DFT results

With TASK on r2SCAN geometries, we obtain for heavily doped InGaZnO4 (R3m) in which 1.4×10²¹ germanium atoms per cm³ replace 11.1% of the gallium atoms (Ga/Zn layer-ordered crystal, periodic neutral dopants, pristine r2SCAN cell, no SOC) (remark: the same calculation in HSE06 missed its lab check) a computed carrier-induced bandgap shift at matched electron density (undoped host, uniform neutralising background) of -0.034 eV, an absorption-edge upshift ΔE (undoped host + jellium, same electron concentration n) of 1.243 eV, an optical mass of the pristine host at the same free-electron density with compensating jellium of 0.473 m0 and an unscreened ħω_p (undoped host, same electron count, jellium background) of 1.99 eV. Calculations on SiGe:Sb (F-43m, N_Sb = 3.7×10²⁰ cm⁻³, 1.56% of Si sites) (ordered alloy, periodic dopants in charge state q = 0, undoped lattice parameters from r2SCAN, w/o SOC) with r2SCAN (remark: the same calculation in HSE06 missed its lab check) yield a computed carrier-induced bandgap shift at matched electron density (undoped host, uniform neutralising background) of -0.004 eV, an optical mass of the pristine host at the same free-electron density with compensating jellium of 0.333 m0 and an unscreened ħω_p (undoped host, same electron count, jellium background) of 1.23 eV.